MACE-MPA-0 (machine-learned potential) predicts that Ta2NbC2Si (I4mm) has a wavenumber of the lowest-lying optical phonon at the Brillouin zone centre (negative if imaginary) of 73.02 cm-1.

BEEF-vdW gives CuAl2-type Ta2Ni a wavenumber of the lowest-lying optical phonon at the Brillouin zone centre (negative if imaginary) of 70.54 cm-1.